Relaxed structures from a DFT study of interstitial Cu at the Ga core of the 90° Shockley partial in GaSb (F-43m)

They can include metastable forms and reference structures, such as a clean host or a free molecule. Learned potentials proposed many of the starting structures, and made any amorphous part.

The defect in the dipole's cell (CuGa288Sb288, net moment 1 μB), relaxed in r2SCAN:
577
Lattice="21.2393 -21.3152 0.0118 23.7565 21.3152 -0.032 0 0 17.3492" pbc="T T T"
Sb 22.111 -18.209 0.022
Ga 24.585 -17.308 0.014
Sb 24.481 -14.656 0.011
Sb 16.968 -14.643 0.019
Ga 19.477 -13.754 0.02
Ga 26.955 -13.749 0.012
Sb 11.88 -11.09 0.03
Sb 19.442 -11.091 0.013
Sb 26.916 -11.105 0.004
Ga 21.951 -10.209 0.008
Sb 21.985 -7.549 0.007
Ga 24.493 -6.661 0.001
Ga 31.896 -6.732 0.009
Ga 9.295 -6.62 0.015
Ga 16.989 -6.648 0.002
Sb 31.925 -4.094 0
Sb 39.179 -4.072 -0.004
Sb 9.194 -3.958 0.021
Sb 24.612 -4 -0.001
Ga 4.114 -3.106 0.009
Ga 19.671 -3.106 -0.003
Sb 20.03 -0.46 -0.005
Sb 41.338 -0.465 -0.013
Ga 1.207 0.448 0.036
Ga 38.827 0.397 -0.01
Sb 38.339 3.049 0.016
Sb 22.865 3.105 -0.006
Ga 25.391 4.01 -0.007
Ga 40.829 4.009 0.003
Ga 18.018 4.065 -0.006
Sb 33.099 6.604 0.021
Sb 18.074 6.695 -0.001
Sb 25.506 6.668 -0.004
Ga 28.028 7.547 0
Ga 35.629 7.523 0.006
Ga 20.558 7.572 -0.006
Sb 20.573 10.217 -0.001
Sb 28.063 10.211 -0.001
Ga 15.608 11.054 0.017
Ga 23.06 11.111 -0.008
Ga 30.58 11.097 0.012
Sb 23.015 13.764 -0.008
Sb 30.549 13.767 -0.002
Ga 18.038 14.602 -0.01
Ga 25.506 14.654 -0.01
Sb 25.383 17.309 -0.018
Ga 20.38 18.19 -0.008
Ga 34.405 -3.273 0.142
Sb 3.741 -0.453 0.085
Ga 8.591 0.44 0.065
Ga 33.08 3.907 0.059
Sb 15.575 13.687 0.055
Ga 14.984 0.688 0.318
Sb 34.88 -0.711 0.556
Ga 12.687 0.696 1.276
Sb 13.252 -3.859 1.963
Sb 11.901 3.166 1.992
Sb 30.625 -11.106 2.14
Ga 13.184 -6.552 2.099
Ga 15.884 -3.046 2.137
Sb 37.511 -0.575 2.061
Sb 31.081 -0.501 2.116
Ga 26.288 0.457 2.094
Sb 26.645 3.106 2.15
Ga 7.044 4.003 2.141
Ga 14.309 4.159 2.114
Ga 9.412 7.583 2.089
Sb 18.377 -18.2 2.192
Ga 20.864 -17.298 2.191
Sb 28.197 -14.663 2.165
Sb 20.748 -14.645 2.183
Ga 15.654 -13.799 2.189
Ga 23.239 -13.759 2.176
Sb 15.652 -11.108 2.177
Sb 23.198 -11.104 2.172
Ga 33.125 -10.289 2.155
Ga 10.621 -10.152 2.203
Ga 18.176 -10.211 2.185
Ga 25.689 -10.214 2.171
Sb 33.112 -7.666 2.158
Sb 25.713 -7.561 2.168
Sb 18.216 -7.536 2.188
Sb 10.639 -7.441 2.18
Ga 20.744 -6.66 2.178
Ga 28.205 -6.68 2.157
Sb 5.401 -3.981 2.19
Sb 20.871 -3.996 2.182
Sb 28.298 -4.025 2.159
Ga 30.791 -3.16 2.173
Ga 37.989 -3.172 2.173
Ga 23.399 -3.095 2.166
Ga 7.886 -3.028 2.197
Sb 16.441 -0.429 2.221
Sb 23.736 -0.446 2.152
Ga 5.015 0.465 2.237
Ga 18.934 0.455 2.195
Ga 42.509 0.461 2.16
Sb 4.585 3.106 2.175
Sb 19.163 3.109 2.168
Ga 36.945 3.844 2.183
Ga 21.661 4.007 2.166
Ga 29.217 3.966 2.157
Sb 29.301 6.644 2.161
Sb 36.885 6.561 2.166
Sb 21.769 6.661 2.164
Sb 14.36 6.765 2.161
Ga 31.846 7.508 2.204
Ga 16.855 7.571 2.168
Ga 24.268 7.563 2.164
Sb 16.854 10.2 2.181
Sb 24.303 10.221 2.165
Sb 31.869 10.208 2.18
Ga 19.329 11.098 2.167
Ga 26.807 11.113 2.166
Sb 19.282 13.743 2.166
Sb 26.776 13.774 2.165
Ga 21.756 14.64 2.162
Ga 29.281 14.676 2.167
Sb 21.637 17.289 2.154
Ga 24.103 18.195 2.151
Sb 23.771 20.853 2.165
Ga 35.581 -6.792 2.258
Sb 35.562 -4.165 2.324
Sb 34.296 2.99 2.27
Sb 7.59 -0.375 2.36
Ga 33.548 0.414 2.526
Sb 12.823 -0.327 3.824
Ga 12.263 -2.967 4.222
Ga 29.877 0.438 4.249
Ga 38.766 0.444 4.21
Ga 10.683 4.1 4.177
Sb 10.655 6.726 4.241
Sb 24.478 -14.656 4.346
Ga 26.96 -13.78 4.334
Sb 19.449 -11.099 4.346
Sb 26.909 -11.133 4.333
Ga 29.388 -10.256 4.314
Ga 14.395 -10.162 4.334
Ga 21.956 -10.216 4.341
Sb 21.99 -7.558 4.34
Sb 29.382 -7.625 4.324
Sb 14.418 -7.465 4.307
Ga 31.88 -6.845 4.323
Ga 24.493 -6.662 4.334
Sb 31.885 -4.23 4.317
Sb 39.204 -4.054 4.345
Sb 24.611 -4.006 4.33
Ga 19.633 -3.083 4.347
Ga 27.114 -3.11 4.324
Sb 27.387 -0.457 4.306
Sb 41.311 -0.464 4.313
Ga 1.235 0.454 4.343
Sb 8.261 3.123 4.327
Sb 15.464 3.137 4.271
Sb 22.88 3.109 4.331
Sb 38.332 3.085 4.343
Ga 17.956 4.006 4.333
Ga 25.409 4.011 4.321
Ga 40.839 4.006 4.323
Sb 18.047 6.653 4.336
Sb 25.525 6.677 4.326
Ga 20.536 7.544 4.331
Ga 35.631 7.507 4.339
Ga 13.13 7.593 4.33
Ga 28.05 7.571 4.324
Sb 13.118 10.215 4.335
Sb 20.56 10.193 4.33
Sb 28.096 10.249 4.328
Ga 23.046 11.096 4.334
Ga 30.623 11.167 4.338
Sb 23.003 13.75 4.332
Sb 30.63 13.872 4.333
Ga 18.047 14.615 4.342
Ga 25.492 14.642 4.331
Sb 25.363 17.296 4.325
Ga 20.408 18.198 4.327
Sb 22.118 -18.207 4.359
Ga 24.589 -17.303 4.356
Sb 16.975 -14.649 4.351
Ga 19.482 -13.76 4.35
Sb 11.882 -11.102 4.359
Ga 16.965 -6.61 4.355
Ga 9.418 -6.469 4.37
Sb 17.057 -3.936 4.363
Sb 9.308 -3.673 4.38
Ga 4.085 -3.117 4.357
Sb 3.743 -0.459 4.362
Sb 20 -0.437 4.421
Ga 15.316 0.478 4.417
Ga 22.549 0.458 4.356
Sb 30.441 3.057 4.351
Ga 33.068 3.883 4.445
Sb 33.096 6.587 4.398
Ga 15.617 11.04 4.357
Sb 15.597 13.667 4.388
Ga 34.303 -3.291 4.495
Cu 10.463 -1.289 4.493
Ga 8.753 0.509 4.66
Sb 33.844 -0.695 4.987
Ga 11.233 0.643 5.798
Sb 31.192 -0.661 6.253
Sb 37.711 -0.487 6.429
Sb 11.806 3.173 6.354
Ga 9.426 7.564 6.434
Sb 18.362 -18.204 6.53
Ga 20.854 -17.307 6.53
Sb 20.74 -14.651 6.523
Sb 28.197 -14.65 6.505
Ga 23.234 -13.767 6.518
Ga 15.704 -13.744 6.516
Sb 15.675 -11.072 6.5
Sb 23.191 -11.111 6.513
Sb 30.632 -11.113 6.479
Ga 33.117 -10.251 6.513
Ga 10.622 -10.16 6.522
Ga 18.197 -10.198 6.511
Ga 25.682 -10.226 6.499
Sb 25.701 -7.575 6.503
Sb 33.11 -7.626 6.518
Sb 10.641 -7.452 6.54
Sb 18.233 -7.535 6.506
Ga 20.757 -6.659 6.506
Ga 28.193 -6.709 6.494
Ga 13.184 -6.564 6.5
Sb 28.262 -4.065 6.496
Sb 5.366 -4.011 6.533
Sb 20.883 -4.001 6.502
Sb 13.244 -3.868 6.518
Ga 30.751 -3.256 6.463
Ga 37.966 -3.153 6.502
Ga 23.409 -3.101 6.5
Sb 23.754 -0.453 6.512
Ga 26.258 0.478 6.489
Ga 42.543 0.461 6.468
Sb 4.589 3.118 6.513
Sb 19.14 3.097 6.508
Sb 26.626 3.122 6.5
Ga 7.056 4.02 6.503
Ga 14.323 3.995 6.468
Ga 21.651 3.993 6.497
Ga 29.179 4.006 6.489
Ga 37.045 3.991 6.528
Sb 14.327 6.647 6.481
Sb 21.763 6.653 6.499
Sb 29.286 6.672 6.502
Sb 36.95 6.661 6.509
Ga 16.818 7.525 6.505
Ga 24.267 7.548 6.495
Ga 31.824 7.545 6.532
Sb 16.839 10.167 6.523
Sb 24.299 10.207 6.499
Sb 31.861 10.232 6.514
Ga 19.322 11.065 6.499
Ga 26.804 11.095 6.498
Sb 19.29 13.71 6.496
Sb 26.766 13.755 6.496
Ga 21.757 14.64 6.503
Ga 29.268 14.651 6.501
Sb 21.648 17.295 6.499
Ga 24.116 18.203 6.502
Sb 23.832 20.868 6.504
Ga 35.597 -6.794 6.564
Sb 35.57 -4.165 6.616
Ga 7.833 -3.044 6.56
Ga 15.84 -3.01 6.564
Ga 4.823 0.463 6.574
Ga 18.708 0.456 6.59
Sb 34.527 3.054 6.616
Sb 7.297 -0.428 6.65
Sb 16.107 -0.353 6.773
Ga 35.268 0.478 6.881
Sb 11.07 -0.431 8.269
Ga 30.129 0.444 8.518
Ga 29.412 -10.215 8.646
Ga 11.698 -3.027 8.57
Sb 27.544 -0.457 8.589
Sb 41.386 -0.463 8.649
Ga 38.896 0.428 8.579
Sb 30.477 3.088 8.628
Ga 10.679 4.085 8.575
Sb 10.652 6.711 8.602
Ga 13.135 7.558 8.646
Sb 13.125 10.183 8.65
Sb 22.121 -18.206 8.7
Ga 24.594 -17.305 8.695
Sb 24.488 -14.652 8.685
Sb 16.972 -14.638 8.693
Ga 19.481 -13.751 8.693
Ga 26.961 -13.741 8.665
Sb 11.879 -11.087 8.699
Sb 19.444 -11.088 8.688
Sb 26.925 -11.095 8.665
Ga 14.406 -10.196 8.673
Ga 21.953 -10.208 8.681
Sb 29.428 -7.57 8.661
Sb 14.451 -7.518 8.651
Sb 21.986 -7.548 8.682
Ga 24.494 -6.66 8.673
Ga 31.918 -6.703 8.68
Ga 9.293 -6.62 8.707
Ga 16.99 -6.65 8.681
Sb 31.965 -4.054 8.673
Sb 39.198 -4.094 8.653
Sb 9.192 -3.959 8.7
Sb 17.119 -3.989 8.68
Sb 24.613 -4 8.672
Ga 4.112 -3.103 8.72
Ga 19.668 -3.108 8.678
Ga 27.122 -3.098 8.659
Sb 20.029 -0.461 8.683
Ga 1.24 0.454 8.743
Ga 22.539 0.459 8.661
Sb 8.264 3.109 8.671
Sb 22.864 3.106 8.671
Sb 38.347 3.061 8.687
Sb 15.528 3.233 8.681
Ga 33.082 3.907 8.725
Ga 25.39 4.012 8.668
Ga 40.842 4.016 8.676
Ga 18.008 4.061 8.674
Sb 33.099 6.605 8.689
Sb 18.069 6.691 8.675
Sb 25.505 6.669 8.671
Ga 28.028 7.547 8.676
Ga 35.627 7.529 8.671
Ga 20.555 7.57 8.669
Sb 20.572 10.216 8.674
Sb 28.062 10.211 8.674
Ga 15.609 11.049 8.691
Ga 23.06 11.108 8.669
Ga 30.579 11.097 8.688
Sb 15.581 13.683 8.726
Sb 23.017 13.761 8.671
Sb 30.548 13.767 8.676
Ga 18.05 14.583 8.658
Ga 25.508 14.653 8.671
Sb 25.384 17.308 8.675
Ga 20.394 18.186 8.666
Ga 34.466 -3.263 8.83
Sb 3.77 -0.447 8.8
Ga 8.588 0.442 8.765
Ga 14.956 0.68 9.034
Sb 34.989 -0.682 9.311
Ga 12.676 0.667 10.049
Sb 37.6 -0.649 10.616
Sb 13.229 -3.867 10.685
Sb 11.886 3.155 10.704
Sb 28.19 -14.624 10.828
Sb 23.201 -11.103 10.845
Sb 30.627 -11.103 10.812
Ga 33.126 -10.287 10.827
Ga 25.693 -10.214 10.838
Sb 33.112 -7.663 10.83
Sb 25.718 -7.561 10.837
Ga 28.21 -6.676 10.827
Ga 13.172 -6.555 10.777
Sb 28.304 -4.02 10.826
Ga 37.996 -3.262 10.841
Ga 30.798 -3.153 10.844
Ga 23.398 -3.098 10.84
Ga 15.861 -3.046 10.82
Sb 31.092 -0.494 10.772
Sb 23.737 -0.448 10.827
Ga 26.287 0.457 10.766
Ga 42.5 0.469 10.841
Sb 19.157 3.105 10.845
Sb 26.644 3.104 10.823
Ga 36.93 3.857 10.844
Ga 21.654 4.005 10.842
Ga 29.217 3.961 10.83
Ga 7.023 4.056 10.809
Ga 14.294 4.155 10.809
Sb 29.299 6.639 10.835
Sb 36.882 6.57 10.834
Sb 21.766 6.661 10.839
Sb 14.357 6.761 10.84
Ga 9.416 7.587 10.767
Ga 16.852 7.566 10.845
Ga 24.266 7.563 10.84
Sb 24.303 10.221 10.841
Ga 19.329 11.094 10.844
Ga 26.808 11.115 10.842
Sb 19.282 13.739 10.845
Sb 26.781 13.777 10.842
Ga 21.756 14.638 10.84
Ga 29.288 14.682 10.849
Sb 21.634 17.289 10.837
Ga 24.098 18.195 10.839
Sb 18.383 -18.193 10.867
Ga 20.872 -17.294 10.867
Sb 20.75 -14.642 10.857
Ga 15.654 -13.797 10.861
Ga 23.242 -13.757 10.851
Sb 15.651 -11.107 10.852
Ga 10.62 -10.162 10.873
Ga 18.175 -10.212 10.859
Sb 10.632 -7.464 10.864
Sb 18.215 -7.538 10.866
Ga 35.587 -6.817 10.935
Ga 20.743 -6.661 10.853
Sb 5.445 -3.969 10.88
Sb 20.871 -3.998 10.86
Ga 7.953 -3.023 10.918
Sb 16.424 -0.434 10.924
Ga 5.084 0.459 10.94
Ga 18.915 0.451 10.877
Sb 34.284 3.005 10.947
Sb 4.591 3.1 10.853
Ga 31.843 7.505 10.873
Sb 16.855 10.195 10.856
Sb 31.867 10.201 10.852
Sb 23.763 20.854 10.852
Sb 35.556 -4.19 11.019
Sb 7.675 -0.36 11.1
Ga 33.551 0.429 11.219
Sb 12.681 -0.385 12.566
Ga 12.072 -2.978 12.905
Sb 41.211 -0.464 12.943
Ga 29.888 0.431 12.92
Ga 38.634 0.445 12.919
Sb 15.446 3.103 12.949
Ga 10.672 4.112 12.898
Sb 10.659 6.737 12.92
Sb 22.121 -18.205 13.035
Ga 24.595 -17.306 13.032
Sb 16.966 -14.653 13.025
Sb 24.478 -14.658 13.02
Ga 19.477 -13.765 13.024
Ga 26.955 -13.769 13.011
Sb 11.881 -11.107 13.033
Sb 19.446 -11.103 13.02
Sb 26.906 -11.126 13.007
Ga 29.386 -10.255 12.987
Ga 14.392 -10.162 13.01
Ga 21.955 -10.219 13.015
Sb 21.991 -7.561 13.013
Sb 29.379 -7.624 12.996
Sb 14.411 -7.466 12.984
Ga 31.878 -6.848 12.997
Ga 24.495 -6.668 13.007
Ga 16.958 -6.611 13.03
Ga 9.383 -6.5 13.04
Sb 31.876 -4.233 12.989
Sb 39.193 -4.063 13.045
Sb 24.613 -4.011 13.001
Sb 17.048 -3.938 13.04
Sb 9.406 -3.789 13.042
Ga 4.1 -3.115 13.033
Ga 19.625 -3.085 13.022
Ga 27.115 -3.111 12.992
Sb 3.746 -0.456 13.035
Sb 27.393 -0.457 12.973
Ga 1.232 0.456 13.023
Ga 22.548 0.454 13.03
Sb 22.878 3.105 13.004
Sb 30.44 3.055 13.026
Sb 38.31 3.095 13.003
Sb 8.209 3.225 13.002
Ga 17.932 3.989 13.007
Ga 25.405 4.005 12.995
Ga 40.833 4.001 12.994
Sb 18.04 6.642 13.012
Sb 25.52 6.67 13
Ga 20.528 7.539 13.007
Ga 35.628 7.506 13.015
Ga 13.13 7.604 13.006
Ga 28.044 7.56 12.999
Sb 13.118 10.223 13.008
Sb 20.557 10.191 13.008
Sb 28.088 10.233 13.003
Ga 15.619 11.035 13.033
Ga 23.044 11.096 13.01
Ga 30.61 11.143 13.012
Sb 23.003 13.751 13.01
Sb 30.617 13.832 13.007
Ga 18.044 14.606 13.023
Ga 25.492 14.643 13.006
Sb 25.373 17.298 13.003
Ga 20.387 18.2 12.999
Sb 19.999 -0.44 13.095
Ga 15.167 0.434 13.068
Ga 33.058 3.899 13.124
Sb 33.091 6.595 13.071
Sb 15.597 13.658 13.07
Ga 34.291 -3.293 13.18
Ga 8.791 0.66 13.367
Sb 33.799 -0.697 13.652
Ga 11.071 0.656 14.369
Sb 31.173 -0.678 14.94
Sb 11.828 3.142 15.04
Ga 30.736 -3.276 15.14
Ga 42.454 0.451 15.131
Ga 14.311 4.012 15.13
Ga 9.425 7.576 15.107
Sb 18.349 -18.205 15.202
Ga 20.847 -17.311 15.201
Sb 20.734 -14.655 15.198
Sb 28.188 -14.617 15.194
Ga 23.23 -13.771 15.191
Ga 15.701 -13.746 15.194
Sb 15.674 -11.073 15.175
Sb 23.187 -11.115 15.188
Sb 30.628 -11.106 15.153
Ga 33.115 -10.252 15.187
Ga 10.622 -10.171 15.203
Ga 18.195 -10.2 15.186
Ga 25.68 -10.233 15.18
Sb 25.697 -7.582 15.18
Sb 33.102 -7.63 15.195
Sb 10.633 -7.473 15.202
Sb 18.233 -7.537 15.179
Ga 35.589 -6.8 15.24
Ga 20.757 -6.66 15.18
Ga 28.187 -6.716 15.169
Ga 13.167 -6.555 15.173
Sb 28.248 -4.072 15.168
Sb 5.416 -4.005 15.188
Sb 20.885 -4.002 15.172
Sb 13.215 -3.862 15.161
Ga 23.413 -3.104 15.171
Ga 37.936 -3.15 15.193
Ga 7.908 -3.049 15.183
Ga 15.813 -3.007 15.231
Sb 23.76 -0.456 15.184
Sb 37.636 -0.489 15.156
Ga 4.848 0.454 15.236
Ga 26.267 0.473 15.163
Sb 4.591 3.114 15.19
Sb 19.139 3.094 15.176
Sb 26.625 3.117 15.174
Ga 21.649 3.991 15.169
Ga 29.177 4.001 15.166
Ga 37.034 3.986 15.212
Ga 7.036 4.067 15.193
Sb 14.335 6.659 15.153
Sb 21.762 6.652 15.173
Sb 29.284 6.666 15.177
Sb 36.947 6.657 15.184
Ga 16.821 7.531 15.179
Ga 24.266 7.547 15.169
Ga 31.822 7.542 15.212
Sb 16.842 10.17 15.2
Sb 24.3 10.207 15.173
Sb 31.859 10.224 15.19
Ga 19.322 11.071 15.177
Ga 26.805 11.095 15.172
Sb 19.285 13.717 15.181
Sb 26.769 13.757 15.17
Ga 21.751 14.647 15.175
Ga 29.273 14.652 15.168
Sb 21.635 17.303 15.171
Ga 24.104 18.207 15.166
Sb 23.77 20.867 15.151
Sb 35.547 -4.177 15.299
Sb 7.329 -0.433 15.281
Ga 18.695 0.454 15.253
Sb 34.51 3.069 15.287
Sb 16.095 -0.349 15.406
Ga 35.168 0.482 15.558
Sb 11.062 -0.408 16.878
Ga 11.69 -2.997 17.216
Ga 30.133 0.443 17.208
Ga 10.686 4.1 17.215
Ga 14.406 -10.195 17.349
Ga 29.401 -10.227 17.324
Sb 29.409 -7.587 17.339
Sb 14.45 -7.515 17.316
Sb 17.12 -3.986 17.337
Ga 27.123 -3.101 17.338
Sb 27.548 -0.459 17.269
Ga 22.542 0.458 17.33
Sb 8.274 3.109 17.327
Sb 30.477 3.088 17.306
Sb 15.54 3.246 17.335
Sb 10.649 6.721 17.274
Ga 13.135 7.562 17.316
Sb 13.125 10.186 17.325
